DFT results

Mg5BeNiO8 (Immm) by r2SCAN (remark: doubtful: the cell and its end members may not have kept one structure) => excess enthalpy over a mechanical mixture of Fm-3m Mg6NiO8 and Fm-3m Be6NiO8 45.82 meV per atom